HSE06 predicts that a silicon vacancy (V_Si) near the interface of SiO$_{2}$ with (110)-oriented Si$_{0.75}$Ge$_{0.25}$ coherently strained to silicon (0.8 Å into Si$_{0.75}$Ge$_{0.25}$ from interface no. 1, site having 1 O and 3 Si atoms as bonding partners) (remark: one site in one model; one charge is only metastable; includes a wider rearrangement of the stack; not converged with the cell's size; this method missed its lab check) has a vertical CTL from q = +2 to q = +1 with respect to the Si$_{0.75}$Ge$_{0.25}$ VBM of -0.17 eV, a structural relaxation energy after vertical charging, q = +2 to q = +1 of 0.19 eV and a mass-weighted displacement ΔQ between charge states +2 and +1 of 2.4 amu^½ Å.

DD-PBE0 on HSE06 geometries predicts that the complex formed by a Fe-on-Ga substitution and a Sn-on-Ga substitution (Fe$_\text{Ga}$–Sn$_\text{Ga}$) in β-gallium oxide [C2/m] (charge +1, spin 5/2, on the Ga site with 6 O at a mean 2.00 Å and the Ga site with 6 O at a mean 2.00 Å, about C1 symmetry, nucleus: Sn with 6 O at 2.01 to 2.10 Å, part of the defect, 3.19 Å from the atom with the most spin) (remark: the isotropic part lacks core polarization) has a Fermi contact term of the ¹¹⁹Sn hyperfine interaction of 2.30 MHz and a ¹¹⁹Sn dipolar hyperfine coupling T (A∥ = a$_{iso}$ + 2T) of -0.81 MHz.

r2SCAN predicts that chlorine trapped by the silicon vacancy in orthorhombic zirconium disilicide (ZrSi$_{2}$) [Cmcm] (lowest-energy Si site, Cl coordinated by 10 Si and 4 Zr) has a Cl Bader charge of -0.76 e and a chlorine atomic volume V from Bader partitioning of 18.8 Å^3.

RPBE//rev-vdW-DF2 predicts that the reaction RhCp(CO)2* → Rh(CO)2* + (Cp)* on Rh(111) precovered with 7.6 CO per nm² (1.57 nm² cell) (remark: DFT didn't follow the whole path; the clean surface's value is doubtful; it binds differently on the clean surface) has an E$_{TS}$(covered) − E$_{TS}$(clean), both relative to the gas phase of 3.16 eV.

r2SCAN molecular dynamics gives one impact of a neutral 25 eV Xe atom on clean TiN(100) surface (θ = 0°, aim point 0.1 Å from the topmost Ti, impact parameter 0.10 Å to an Ti at depth 0.2 Å and 0.10 Å to an N at depth 2.2 Å, T = 0 K, depth positive below the host's top atom, negative above) (remark: one trajectory, not a mean) a depth of the incident particle at 1.3 fs of -4.47 Å, a depth of the incident particle at 11.6 fs of -3.85 Å, a depth of the incident particle at 22.3 fs of -3.20 Å, a depth of the incident particle at 33 fs of -2.55 Å, a depth of the incident particle at 44.1 fs of -1.90 Å and a depth of the incident particle at 51.8 fs of -1.54 Å.

DD-PBE0 on HSE06 geometries gives a Rh-on-Zr substitution (Rh$_\text{Zr}$) in monoclinic zirconia [P2$_{1}$/c] (charge +2, spin 3/2, about C1 symmetry, nucleus: Zr with 7 O at 2.03 to 2.29 Å, 3.8 Å from the atom with the most spin) (remark: hardly checked against measurements for such a metal; a lower, rearranged state exists; the isotropic part lacks core polarization) a Zr-91 spin-dipolar hyperfine constant A$_{dip}$ (A∥ = A$_{iso}$ + 2A_dip) of 0.34 MHz.

LC-ωPBE-D3(BJ)/SMD//B3LYP-D4 gives the aqueous cleavage of the Si-C bond of SiF3-C≡CH (a cluster model of a low-k film, as made or after a plasma) by water (pure water, 3 explicit water molecules added, via the associative pathway) (remark: this method missed its lab check; the change with temperature is unreliable) a log10 k (Eyring, per bond, k in s⁻¹, 80 °C, pure water) of 0.0 and a log10 k (Eyring, per bond, k in s⁻¹, 160 °C, pure water) of 1.0.

HSE06-D3(BJ)//r2SCAN+rVV10 predicts that the ligand transfer F* + Hacac → acac* + HF, which hands acac to a top Ga atom (originally bonded to 3 N and 3 F) on GaN(0001), with three F for every four top Ga atoms (1.40 nm² cell) (remark: not checked against measurements; the polar slab has an unscreened field) has an adsorption energy before reaction (negative if bound) of -3.08 eV.

HSE06 on r2SCAN geometries predicts that heavily doped CdTe (F-43m) with 6.25% substitution of Te by Cl ([Cl] = 9.0×10²⁰ cm⁻³) (ordered neutral dopants, r2SCAN+rVV10 lattice parameters of the pristine host, spin-orbit coupling neglected) (remark: this method missed its lab check; the Fermi level is uncertain; the sampled k-points may miss some valleys) has an E$_{F}$ relative to the VB edge of 2.530 eV and an upward shift of the absorption onset energy of 1.125 eV.

rev-vdW-DF2//r2SCAN+rVV10 gives a neutral B atom on Al's site in bare AlAs(110) surface (1.36 nm² surface cell) (remark: r2SCAN+rVV10 missed its lab check) an E$_{seg}$ (layer 6 → top layer), negative if favorable of -0.25 eV, a segregation energy from the 6th to the 2nd atomic layer, negative if favorable of -0.05 eV, a segregation energy from the sixth atomic layer to the third atomic layer, negative if favourable of -0.06 eV and an E$_{seg}$(6→4), negative = favourable of -0.03 eV.

PBEsol on r2SCAN+rVV10 geometries predicts that an antipolar Pbca HfO$_{2}$ (211) slab in vacuum (5 cation layers) (Miller indices referred to a 10.0 × 5.2 × 5.0 Å cell, under +1.5% biaxial strain, clean surfaces) (remark: not checked against measurements; it may have no barrier to the lower form; only metastable) has an E$_{surf}$ (mean of both faces, relative to the equally strained crystal) of 1.4 J/m2, a formation energy from unstrained monoclinic (P21/c) bulk of 452.9 meV per cation and a vacuum-level difference ΔE$_{vac}$ between the two sides (absolute value) of 0.00 eV.

PBE0-D3(BJ) on r2SCAN+rVV10 geometries predicts that the reaction Si-O + H2 → Si-H + H-O of one molecule with one Si-O bond in amorphous SiO$_{2}$ (low density) (local geometry of one site selected for a low transition state: Si–O 1.62 Å, Si–O–Si 129°, 4 O nearest neighbours at the attacked Si, 2 Si at the leaving O) (remark: not checked against measurements; the glass is a bond-switching model) has a pre-reactive complex energy relative to the separated reactants (free molecule and empty glass) of -0.12 eV.